DFT results

Compound  Symmetry  Case  Method  Remark  Vacuum work function [eV]
HfPtPb  -  thin (110)-oriented layer, about 11 Å thick, with Si for the outermost Pb  HSE06  doubtful: this k-mesh is coarse for a metal  4.00
PtNiF2  R-3m  (11-20) surface, 8.4 Å film  r2SCAN+rVV10  -  4.37